Calculated properties

* ordered Sr0.5Ca0.5Si [#38]: r²SCAN average Bader volume per Sr atom 20.6 Å³, average Bader volume per Ca atom 15.8 Å³, average Bader volume per Si atom 33.3 Å³
* Fr4PtO4 [#87]: HSE06 calculated energy gap for one spin direction 3.24 eV
* Fe2Pt5Al [Pbam]: r²SCAN E_form -0.53 eV per atom
* LaNiPtAl [R3m]: r²SCAN E_form -0.86 eV per atom
* ScRu2Al [#44]: r²SCAN abs(CQ) for Al 4.56 MHz, highest-frequency Al NQR line 1.36 MHz
* Sr2Ir3PtSb4 [#115]: r²SCAN main component Vzz of the EFG tensor at Sr 0.79 ×10²¹ V/m², ηQ(Sr) 0.95, abs(CQ) for Sr 5.84 MHz, highest-frequency Sr NQR line 0.899 MHz
* OsICl6 [C2/m]: r²SCAN+rVV10 electron effective mass m* 2.50 m₀
* Y6BiSb3Se2 [#12]: r²SCAN+rVV10 per-atom electron population of the occupied Y(4d) states 2.0, EF-referenced center of mass of the occupied Y 4d partial DOS -3.30 eV, per-atom electron population of the occupied Bi(6s) states 1.6, EF-referenced center of mass of the occupied Bi 6s partial DOS -11.46 eV, per-atom electron population of the occupied Bi(6p) states 3.8, EF-referenced center of mass of the occupied Bi 6p partial DOS -2.79 eV
* SrRh2H8 [#65]: r²SCAN calculated band gap Eg 0.00 eV
* Mg3RhAu2In3 [#189]: r²SCAN lightness (L*) 80, a* 9, CIELAB b* 1, C* (CIELAB color) 9
* Tl6MnBr8 [#225]: r²SCAN+U+rVV10 shifted to the HSE06 gap direct-transition absorption onset at α = 10 × 10⁴ cm⁻¹ 3.86 eV, α_direct at λ = 589 nm 0.00 per μm, ideal solar conversion efficiency of a 0.5 micron thick PV cell without phonon-assisted absorption 3.5 %
* CoNbS2 [#14]: r²SCAN net magnetization 0.00 μB/atom
* Pt3Zn [#139]: r²SCAN (remark: metallic, and in good metals electrons carry most of the heat) Pugh's ratio B/G 3.28, longitudinal elastic wave velocity (vl) 4.25 km s⁻¹, shear sound velocity 1.98 km s⁻¹, average elastic wave velocity vm 2.23 km s⁻¹, Debye temperature TD 270 K, glass limit of κ_lat 0.76 W/mK
* La5YS6 [#12]: r²SCAN per-atom electron population of the occupied La(5d) states 2.1, per-atom electron population of the occupied La(4f) states 0.2, EF-referenced center of mass of the occupied La 4f partial DOS -2.44 eV, per-atom electron population of the occupied Y(4d) states 1.9, per-atom electron population of the occupied S(3p) states 4.5, EF-referenced center of mass of the occupied S 3p partial DOS -4.78 eV
* ScZr2Fe9 [#166]: r²SCAN (remark: metallic, and in good metals electrons carry most of the heat) Pugh's ratio B/G 1.85, longitudinal elastic wave velocity (vl) 5.90 km s⁻¹, shear sound velocity 3.31 km s⁻¹, average elastic wave velocity vm 3.68 km s⁻¹, Debye temperature TD 451 K, glass limit of κ_lat 1.2 W/mK
* La2IrPd [#11]: r²SCAN single-crystal elastic constant C44 24.8 GPa, single-crystal elastic constant C55 20.6 GPa, single-crystal elastic constant C66 35.2 GPa, single-crystal elastic constant C15 3.1 GPa, single-crystal elastic constant C25 0.1 GPa, single-crystal elastic constant C35 -7.1 GPa